Calculated properties

Task: estimate the r2SCAN+rVV10, for one domain at 0 K result for K2S3 [Cmc21].
Answer: magnitude of the longitudinal piezoelectric coefficient d_33 along c 0.2 pC/N

Q: What does r2SCAN, for one domain at 0 K give for potassium tetrahydroborate [P6_3mc]?
A: The magnitude of the longitudinal piezoelectric coefficient d_33 along c is 33.7 pC/N.

Task: estimate the r2SCAN+rVV10, for one domain at 0 K result for LiTlCl4 [I-4].
Answer: magnitude of the longitudinal piezoelectric coefficient d_33 along c 0.0 pC/N

Q: What does a symmetry test for piezoelectricity give for LiGeBr3 [Pnma]?
A: The magnitude of the longitudinal piezoelectric coefficient d_33 along c is 0.0 pC/N, the maximum thickness-mode coupling k_t² for longitudinal bulk acoustic waves is 0.0 %, the d_33,max is 0.0 pC/N, the maximum longitudinal piezoelectric stress coefficient is 0.00 C m⁻², the largest thin-film transverse piezoelectric coefficient e31,f is 0.00 C m⁻² and the g_33,max is 0 mV m/N.

Q: What does r2SCAN, for one domain at 0 K give for BaYIO6 [P312]?
A: The magnitude of the longitudinal piezoelectric coefficient d_33 along c is 0.0 pC/N.

Q: What does r2SCAN+rVV10, for one domain at 0 K give for Ca2MgN2 [Cmc2_1]?
A: The magnitude of the longitudinal piezoelectric coefficient d_33 along c is 5.5 pC/N.

Q: What does r2SCAN, for one domain at 0 K give for CaBiO2Br [I4mm]?
A: The magnitude of the longitudinal piezoelectric coefficient d_33 along c is 10.5 pC/N.

Q: What does a symmetry test for piezoelectricity give for SrTiSiO5 [C2/c]?
A: The magnitude of the longitudinal piezoelectric coefficient d_33 along c is 0.0 pC/N, the maximum thickness-mode coupling k_t² for longitudinal bulk acoustic waves is 0.0 %, the d_33,max is 0.0 pC/N, the maximum longitudinal piezoelectric stress coefficient is 0.00 C m⁻², the largest thin-film transverse piezoelectric coefficient e31,f is 0.00 C m⁻² and the g_33,max is 0 mV m/N.

Task: estimate the PBEsol, for one domain at 0 K result for lithium calcium silicate [Cm].
Answer: magnitude of the longitudinal piezoelectric coefficient d_33 along c 3.2 pC/N

Task: estimate the r2SCAN+rVV10, for one domain at 0 K result for Ba3HBr5 [Amm2].
Answer: magnitude of the longitudinal piezoelectric coefficient d_33 along c 12.0 pC/N

Task: estimate the r2SCAN+rVV10, for one domain at 0 K result for zinc dichloride [R3].
Answer: magnitude of the longitudinal piezoelectric coefficient d_33 along c 6.1 pC/N

Q: What does PBEsol, for one domain at 0 K give for RbNa2TbCl6 [R3]?
A: The magnitude of the longitudinal piezoelectric coefficient d_33 along c is 14.9 pC/N.

Q: What does r2SCAN, for one domain at 0 K give for Li3VS4 [I-42m]?
A: The magnitude of the longitudinal piezoelectric coefficient d_33 along c is 0.0 pC/N.

Task: estimate the r2SCAN, for one domain at 0 K result for SrCO3 [R3m].
Answer: magnitude of the longitudinal piezoelectric coefficient d_33 along c 13.6 pC/N

Q: What does PBEsol, for one domain at 0 K give for langasite-type BNGS?
A: The magnitude of the longitudinal piezoelectric coefficient d_33 along c is 0.0 pC/N.

Q: What does PBEsol, for one domain at 0 K give for NaPbF3 [R3c]?
A: The magnitude of the longitudinal piezoelectric coefficient d_33 along c is 5.2 pC/N.

Q: What does PBEsol, for one domain at 0 K give for silver zinc phosphate [I-4]?
A: The magnitude of the longitudinal piezoelectric coefficient d_33 along c is 0.0 pC/N.

Task: estimate the r2SCAN+rVV10, for one domain at 0 K result for potassium germanium iodide [Cc].
Answer: magnitude of the longitudinal piezoelectric coefficient d_33 along c 34.6 pC/N

Task: estimate the r2SCAN, for one domain at 0 K result for potassium iodate [Pc].
Answer: magnitude of the longitudinal piezoelectric coefficient d_33 along c 19.8 pC/N

Q: What does r2SCAN, for one domain at 0 K give for langasite-type strontium gallium germanate?
A: The magnitude of the longitudinal piezoelectric coefficient d_33 along c is 0.0 pC/N.

Q: What does r2SCAN, for one domain at 0 K give for aluminogermanate sodalite Na4Al3Ge3O12I?
A: The magnitude of the longitudinal piezoelectric coefficient d_33 along c is 0.0 pC/N.

Q: What does r2SCAN, for one domain at 0 K give for Cs3Nb(O2)4 [I-42m]?
A: The magnitude of the longitudinal piezoelectric coefficient d_33 along c is 0.0 pC/N.

Task: estimate the r2SCAN+rVV10, for one domain at 0 K result for lithium tetraiodoaluminate [I-4].
Answer: magnitude of the longitudinal piezoelectric coefficient d_33 along c 0.0 pC/N

Task: estimate the a symmetry test for piezoelectricity result for Na2Sb(AsF6)F6 [P-3].
Answer: magnitude of the longitudinal piezoelectric coefficient d_33 along c 0.0 pC/N, maximum thickness-mode coupling k_t² for longitudinal bulk acoustic waves 0.0 %, d_33,max 0.0 pC/N, maximum longitudinal piezoelectric stress coefficient 0.00 C m⁻², largest thin-film transverse piezoelectric coefficient e31,f 0.00 C m⁻² and g_33,max 0 mV m/N

Task: estimate the r2SCAN, for one domain at 0 K result for Ca4Si3O9(OH)2 [Ama2].
Answer: magnitude of the longitudinal piezoelectric coefficient d_33 along c 2.7 pC/N

Q: What does r2SCAN, for one domain at 0 K give for lithium thioantimonate [Pmn2_1]?
A: The magnitude of the longitudinal piezoelectric coefficient d_33 along c is 7.3 pC/N.

Task: estimate the r2SCAN, for one domain at 0 K result for hexagonal K2SiF6 [P63mc].
Answer: magnitude of the longitudinal piezoelectric coefficient d_33 along c 0.7 pC/N

Q: What does r2SCAN, for one domain at 0 K give for Na7(HPO4)2(PO4) [Pmn2_1]?
A: The magnitude of the longitudinal piezoelectric coefficient d_33 along c is 21.2 pC/N.

Q: What does r2SCAN+rVV10, for one domain at 0 K give for BaZn2Cl6 [P2]?
A: The magnitude of the longitudinal piezoelectric coefficient d_33 along c is 0.0 pC/N.

Task: estimate the r2SCAN, for one domain at 0 K result for NaHoTi2O6 [Pmn2_1].
Answer: magnitude of the longitudinal piezoelectric coefficient d_33 along c 7.2 pC/N

Task: estimate the a symmetry test for piezoelectricity result for NaAlF4 [Cmcm].
Answer: magnitude of the longitudinal piezoelectric coefficient d_33 along c 0.0 pC/N, maximum thickness-mode coupling k_t² for longitudinal bulk acoustic waves 0.0 %, d_33,max 0.0 pC/N, maximum longitudinal piezoelectric stress coefficient 0.00 C m⁻², largest thin-film transverse piezoelectric coefficient e31,f 0.00 C m⁻² and g_33,max 0 mV m/N

Q: What does a symmetry test for piezoelectricity give for TbScS3 [Pnma]?
A: The magnitude of the longitudinal piezoelectric coefficient d_33 along c is 0.0 pC/N, the maximum thickness-mode coupling k_t² for longitudinal bulk acoustic waves is 0.0 %, the d_33,max is 0.0 pC/N, the maximum longitudinal piezoelectric stress coefficient is 0.00 C m⁻², the largest thin-film transverse piezoelectric coefficient e31,f is 0.00 C m⁻² and the g_33,max is 0 mV m/N.